When an O atom (bonded to 4 In; 2.92 Å from the defect) at interstitial H (charge -1; as H on metal; nearest metals In at 1.8 Å, In at 2.0 Å, In at 3.1 Å, In at 3.2 Å and In at 3.2 Å) in amorphous-phase In<sub>2</sub>O<sub>3</sub> is calculated with DFT-r2SCAN (remark: not checked against measurements; a learned potential made the glass; usually not the lowest form at this charge; without the cell's charged background, about 0.2 eV higher per unit of positive charge; with the core hole its sign may differ), the O 1s binding energy shift in the initial-state approximation, relative to the O mean in the pristine film is 0.26 eV and the O 1s BE shift (initial state only, same atom, defective minus pristine) is 0.03 eV.

When the reaction O-GaEt2* + H2O → O-GaEt(OH)* + C2H6 (co-reactant's ligand exchange; following O-H* + GaEt3 → O-GaEt2* + C2H6; the grafted Ga is bonded to one O and one OH of the surface) on hydroxylated rutile-SnO<sub>2</sub>(110) carrying 4.7 terminal OH nm⁻² and 4.7 bridging OH nm⁻² (1.29 nm² supercell) is calculated with HSE06-D3(BJ)//r2SCAN+rVV10 (remark: not checked against measurements; sensitive to the slab's thickness), the binding energy before reaction (negative if bound) is -0.73 eV, the E(separated products) − E(separated reactants) is -1.18 eV, the ΔE<sub>rxn</sub> from the separated reactants to the separated products, at the most favourable site found is -1.31 eV, the reaction energy from separated reactants to adsorbed products, before desorption is -1.42 eV and the energy required to desorb the gaseous product is 0.24 eV.

We ran HSE06-D3(BJ)//r2SCAN+rVV10 on the etch step (*Si)2(*SiH)SiH + HCl(g) → (*Si)2SiHCl + *SiH2 (HCl breaking the Si-Si dimer bond; biaxially strained by +2%) on silicon (100) surface in the 2×1 reconstruction with one hydrogen atom at each end of every dimer (cell area 1.23 nm²) (remark: r2SCAN+rVV10 missed its lab check on barriers) and found that its energy barrier from the adsorbed reactants to the transition state is 1.51 eV and its overall barrier height (largest energy of any state relative to any preceding state) is 1.51 eV.

We ran PBEsol on r2SCAN geometries on a recoiling Ga atom in GaSb (space group F-43m) (4-fold coordinated by Sb, 144 atoms in the cell, 0 K, knock-on direction ≈3° from [-1-1-1] and 68° from an outward bond vector, Sb atom 4.5 Å ahead and 2.3 Å off that line, one run with recoil energy 6.31 eV) (remark: not checked against measurements) and found that its stored energy of the relaxed damage is 3.18 eV.

We ran HSE06 on r2SCAN geometries on a Ga atom (bonded to 4 O; 3.98 Å from the defect) at an O vacancy (charge 0; the missing O was bonded to 3 Ga; nearest metals Ga at 1.5 Å, Ga at 1.6 Å, Ga at 2.1 Å, Ga at 3.6 Å and Ga at 3.7 Å) in amorphous Ga-Zn-O with Ga:Zn = 5:1 (remark: such values missed their lab check; a learned potential made the glass) and found that its nuclear quadrupole coupling constant C_Q of ⁷¹Ga is -14.4 MHz.

When the reactant-side complex (gas-phase protolysis, WCl<sub>2</sub>F<sub>3</sub> + HF → WClF<sub>4</sub> + HCl) (doublet state) is calculated with PW6B95-D3(BJ)//ωB97X-D3(BJ) (remark: not checked against measurements; strong spin-orbit coupling is left out), the relative enthalpy at 298 K (vs. separated reactants) is -42.2 kJ/mol.

When the band of the rock of NH2 bonded to Si (one mode per cell) at the reacting site after the step N-H* + HfCl4 → N-HfCl3* + HCl on β-Si<sub>3</sub>N<sub>4</sub>(0001) with surface densities of 6.0 nm⁻² for NH<sub>2</sub> and 6.0 nm⁻² for NH (1.5 nm² surface cell) is calculated with DFT-PBEsol (remark: not checked against measurements; the product may have lower forms; less sure, as it couples to atoms that were held), the surface-normal component of the infrared intensity per cell is 4.3 km/mol.

When the gas-phase dissociation Cr(C2Me2)(CO)4⁺ → Cr(CO)4 + MeC≡CMe⁺ (C2Me2: 2-butyne) is calculated with ωB97M-V//ωB97X-D3(BJ) (remark: not checked against measurements; far from the other functionals), the ΔE of dissociation at 0 K is 4.08 eV.

We ran HSE06//r2SCAN+rVV10 on the reaction O(surface) + 2 HBr(g) → 2 Br(surface) + H2O(g) on Br-substituted m-WO<sub>3</sub>(001), initially bare, with 3.7 O per nm² removed and 2 Br added for each (1.08 nm² supercell) (remark: not checked against measurements) and found that its average reaction energy from zero to this coverage is -0.29 eV and its mean differential reaction energy over the coverage step from 2.8 per nm² to this coverage is -0.63 eV.

When intact adsorbed AlMe3 on clean (001) face of HfO<sub>2</sub> in the monoclinic phase (adsorbed at an areal density of 0.95/nm²) is calculated with r2SCAN on r2SCAN+rVV10 geometries (remark: the surface is metastable, as it has a lower form; at best metastable, as a reacted form is lower), the vacuum level (VL) shift due to the adsorbate, referenced to the adsorbate-free surface is -0.04 eV.

We ran LC-ωPBE-D3(BJ)/SMD//B3LYP-D4 on the aqueous oxidation of the Ge-Ge bond of Ge(OGeH3)(GeH3)2-GeH3 (a cluster model of germanium under its native oxide) by H2O2 (+3 explicit H2O, 1 M etchant, 1-step oxidation) (remark: this method missed its lab check; ωB97M-V's barriers for Ge and SiGe are far above those from measured etch rates) and found that its Gibbs energy of activation at 25 °C taken as the largest increase from the reactants or any preceding minimum is 172.0 kJ/mol and its log10(k<sub>Eyring</sub>/s⁻¹) per bond at 25 °C with 1 mol/L etchant is -17.3.

We ran binary-encounter-Bethe (BEB) theory on G0W0 levels//ωB97X-D3(BJ) on gaseous RuH2(CO)3 (name: tricarbonyldihydridoruthenium) (remark: not checked against measurements) and found that its electron-impact ionisation rate coefficient for Maxwellian electrons at kT = 2 eV is 4.2e-16 m³/s, its electron-impact ionisation rate coefficient for Maxwellian electrons at kT = 3 eV is 3.2e-15 m³/s, its electron-impact ionisation rate coefficient for Maxwellian electrons at kT = 5 eV is 2e-14 m³/s and its electron-impact ionisation rate coefficient for Maxwellian electrons at kT = 10 eV is 1e-13 m³/s.

We ran DFT-HSE06 on HfO<sub>2</sub> (polar orthorhombic, No. 29) doped with La on 3.12% of cation sites and H on 1.56% of anion sites (stress-free, one Hf<sub>31</sub>LaO<sub>63</sub>H SQS, monodomain, 1 = long axis, 3 = polarization direction with fluorite as the nonpolar reference) (remark: not checked against measurements) and found that its piezoelectric stress coefficient e<sub>33</sub> is -1.32 C/m², its piezoelectric stress coefficient e<sub>31</sub> is -1.89 C/m², its piezoelectric stress coefficient e<sub>32</sub> is -1.40 C/m², its piezoelectric stress coefficient e<sub>15</sub> is -0.33 C/m² and its piezoelectric stress coefficient e<sub>24</sub> is 0.50 C/m².

When an O atom (bonded to 1 In and 2 Ga; 2.89 Å from the defect) at an O vacancy with one H 3.8 Å away (charge -1; as H on metal; the missing O was bonded to 3 Ga; the metals nearest to the vacant site are Ga at 1.4 Å, In at 2.1 Å, Zn at 2.4 Å, Ga at 3.3 Å and Ga at 3.4 Å) in amorphous In-Ga-Zn oxide (In:Ga:Zn = 1:3:2) is calculated with LAK on r2SCAN geometries (remark: such values missed their lab check; a learned potential made the glass; metals trap two of the electrons, and in HSE06 such forms are almost never as stable as charge +1), the NQCC C_Q for ¹⁷O is -5.17 MHz.

We ran optB88-vdW//rev-vdW-DF2 on the reaction AlH2* + CuI* → AlH2I* + Cu* on Cu(111) (remark: the same calculation in rev-vdW-DF2 missed its lab check) and found that its reaction barrier referenced to the separately adsorbed reactants is 0.08 eV.

When an O atom (bonded to 1 In and 3 Zn; 3.98 Å from the defect) at an O vacancy holding one H (charge -1; as H on metal; the missing O was bonded to 4 Zn; nearest metals Zn at 1.8 Å, Zn at 1.9 Å, Zn at 2.1 Å, Zn at 2.1 Å and Ga at 3.5 Å) in amorphous In-Ga-Zn-O (In:Ga:Zn = 5:1:6) is calculated with LAK on r2SCAN geometries (remark: such values missed their lab check; a learned potential made the glass; it may ionize in a larger cell; metals trap two of the electrons, and in HSE06 such forms are almost never as stable as charge +1; the sign means little, as η is near 1), the NQCC C_Q for ¹⁷O is 2.35 MHz.

When the C_Si substitutional defect near the SiO<sub>2</sub>-on-4H-SiC polar-face interfaces (model 3) (SiC side of interface 2 between C-face 4H-SiC(000-1) and SiO<sub>2</sub>, depth 1.6 Å, site with bonds to 4 C) is calculated with HISS (remark: one site in one model; shallow levels aren't counted), the stable charge state at the VBM of 4H-SiC is 2 e and the stable charge state for E<sub>F</sub> at the 4H-SiC conduction band minimum is 0.00 e.

We ran RPBE on r2SCAN geometries on La_i in amorphous Cu<sub>50</sub>Ta<sub>50</sub> (largest interstitial voids as initial sites, relaxed, arithmetic mean over sites) (remark: not checked against measurements; a learned potential made the glass; other atoms move most in some hops) and found that its transition-state solution energy for the easiest hop, relative to bulk lanthanum is 2.79 eV.

When Hf on Ga's site next to Zn on Ga's site in beta-Ga2O3 (space group C2/m) (in its lowest form at each charge) is calculated with DFT-HSE06 (remark: the supercell may bias an open shell's anisotropy; not checked against measurements), the dE_f/dε_∥ ((001) biaxial strain, tension positive, charge state +1, E<sub>F</sub> = E<sub>VBM</sub>) is -241 meV/% and the strain derivative of the defect formation energy under uniaxial tension along [100], charge state +1, Fermi level at the VBM is -77 meV/%.

We ran r2SCAN on HSE06 geometries on Y on Zr's site next to Y on Zr's site in ZrSiO4 (space group I41/amd) (charge -1, spin 1/2, about Cs symmetry, nucleus: O with 1 Si at 1.68 Å and 2 Y at 2.34 to 2.47 Å, with the most spin) and found that its oxygen-17 quadrupole coupling constant (QCC) is -9.21 MHz and its net unpaired spin inside the atomic Voronoi polyhedron is 0.568 electrons.

When a Ce-on-Zr substitution in ZrHfO<sub>4</sub> (space group Cmmm) is calculated with DD-RSH-CAM (remark: not checked against measurements), the E<sub>ZPL</sub> (hole capture, initial charge -1) is 4.20 eV, the Franck–Condon shift for hole capture at charge -1 is 1.36 eV, the average phonon energy for hole capture in charge state -1 is 78 meV, the Huang–Rhys factor S (lower bound, hole capture, q = -1) is 17.3, the classical nonradiative hole-trapping barrier (defect charge -1 before capture) is 1.48 eV and the vertical emission energy for radiative hole capture by the -1 state is 2.84 eV.

We ran LAK on F_O in a stack of (010)-oriented m-HfO<sub>2</sub> between (001)-oriented TiN electrodes with an O excess of 3.7 nm⁻² (in m-HfO<sub>2</sub>, 7.4 Å from the outermost atomic plane of the electrode at interface 1, coordinated by 3 Hf, 9.4×10¹³ cm⁻²) (remark: one site in one model; the charge is unsure) and found that its formal charge state of the defect at the electrode's E<sub>F</sub> is 1 e.

We ran harmonic transition-state theory on r2SCAN+rVV10//rev-vdW-DF2 on (CH<sub>3</sub>)<sub>3</sub>CNH<sub>2</sub>(a) → CH<sub>3</sub>C(CH<sub>2</sub>)(CH<sub>3</sub>)NH<sub>2</sub>(a) + H(a) on Ru(0001) precovered with 1.3 2,4-dimethylpentadienyl/nm² (1.59 nm² cell, dmpd: 2,4-dimethylpentadienyl) (remark: the same calculation in rev-vdW-DF2 missed its lab check on clean surfaces' barriers; any barrier to entering the layer is left out; may be too fast, as any rise to the separated fragments isn't counted) and found that its log10 of the reactive sticking probability at 300 °C, assuming no blocking by the layer is 0.0.

When a free-standing 3.05 nm thick (112) film of HfAl<sub>3</sub> (space group I4/mmm) (D022-type, 13 atomic planes) is calculated with PBEsol on rescaled r2SCAN geometries (remark: not checked against measurements), the energy per atom relative to the bulk crystal at 0 K is 0.118 eV per atom and the excess energy per unit nominal surface area at 0 K is 1.70 J/m².

When an H atom (neighbours Zn at 1.63 Å (which has 3 O), In at 2.09 Å (4 O); nearest O at 2.82 and 2.85 Å) at an O vacancy holding two H (charge 0; as two H on metals; the missing O was bonded to 2 In and 2 Zn; nearest metals Zn at 2.1 Å, Zn at 2.1 Å, In at 2.2 Å, In at 2.8 Å and Zn at 3.2 Å) in amorphous In-Zn-O with In:Zn = 1:5 is calculated with DFT-r2SCAN (remark: such values missed their lab check, which had only other elements; a learned potential made the glass), the electric quadrupole coupling constant C_Q of the ²H nucleus is 0.058 MHz and the quadrupolar asymmetry parameter η<sub>Q</sub> is 0.25.

We ran PBEsol ΔSCF on r2SCAN+rVV10 geometries on a surface Pd atom (bonded to 9 Pd, and to F of the adsorbate; level with the adsorbate-free surface's top heavy atom; one of 3 alike) beside the adsorbed product of the step WF6 → WF5* + F* on bare Pd(111) (coverage 0.95 per nm²) (remark: its lab check passed, but had no case like this; the product may have lower forms) and found that its Pd 3d5/2 BE (vs. E<sub>F</sub>, one-point calibration to experiment) is 334.80 eV and its palladium 3d5/2 core-electron binding energy shift (ΔCEBE) from the same level in the substrate is -0.29 eV.

We ran rev-vdW-DF2 on the reaction MoF6* → MoF5* + F* on Mo(110) precovered with 10.7 O per nm² (1.12 nm² cell) (remark: this method missed its lab check on clean surfaces' barriers; the layer has a lower arrangement that the search missed; the layer rearranges into a higher form than its reference, and a lower one may exist; any barrier to entering the layer is left out) and found that its transition-state level on the energy profile, with the gas-phase reactant as zero is -1.04 eV.

When an O atom (neighbours Zn at 1.95 Å (which has 4 O), Zn at 1.95 Å (4 O), Zn at 1.99 Å (3 O), Zn at 2.06 Å (4 O); 2.98 Å from the defect) at an O vacancy (charge 0; the missing O was bonded to 1 Ga and 2 Zn; nearest metals Zn at 1.3 Å, Ga at 1.6 Å, Zn at 1.7 Å, Zn at 3.4 Å and Ga at 3.5 Å) in amorphous Ga-Zn-O with Ga:Zn = 1:2 is calculated with LAK with a full core hole on r2SCAN geometries (remark: such values missed their lab check; a learned potential made the glass), the O K-edge onset energy relative to that of the same atom in the defect-free cell is -0.43 eV and the defect-induced shift of the same atom's O K-edge absorption centroid is 0.19 eV.

We ran rev-vdW-DF2 on individual Re atom on a free-standing 1H-TaS<sub>2</sub> monolayer in which O occupies one S site of the upper S plane (remark: not checked against measurements) and found that its through-layer migration barrier for an atom landing on the upper face, relative to its landing site is 3.05 eV and its activation energy for passing through the sheet from below, starting from the landing site is 3.56 eV.

We ran DFT-r2SCAN on an O atom (bonded to 2 Ga and 1 Zn; 3.56 Å from the defect) at an O vacancy with one H 2.6 Å away (charge -1; as H on metal; the missing O was bonded to 3 Ga; the metals nearest to the vacant site are Ga at 1.4 Å, Ga at 1.6 Å, Ga at 2.2 Å, Ga at 3.4 Å and Zn at 3.4 Å) in amorphous Ga-Zn-O with Ga:Zn = 2:1 (remark: such values missed their lab check; a learned potential made the glass; metals trap two of the electrons) and found that its NQCC C_Q for ¹⁷O is 4.91 MHz and its quadrupolar asymmetry parameter η<sub>Q</sub> is 0.83.

When an extra Ru atom in amorphous SrTiO3 (mean over cells' lowest sites) is calculated with DFT-r2SCAN (remark: not checked against measurements; a learned potential made the glass), the (3+/4+) defect level above the top of the valence band is 0.83 eV, the (2+/3+) defect level above the top of the valence band is 1.66 eV, the (+/2+) defect level above the top of the valence band is 2.07 eV and the (0/+) defect level above the top of the valence band is 2.49 eV.

When the ligand transfer F* + TiCl4 → Cl* + TiFCl3, which hands Cl to a top Al atom (originally bonded to 2 O and 2 F; already with 1 Cl in place of as many F) on fluorinated α-Al2O3(0001), with 10.2 F per nm² (1.37 nm² cell) is calculated with r2SCAN+rVV10 (remark: the starting surface has a lower form), the zero-point energy contribution to the adsorption energy prior to reaction is 0.03 eV and the zero-point vibrational energy correction to the overall reaction energy, separated reactants to separated products is 0.00 eV.